Task: estimate the MACE-MPA-0 (machine-learned potential) result for Ta3Ru2Ti (P4/mmm) (remark: without LO-TO splitting).
Answer: ω_max(Γ) 259 cm^-1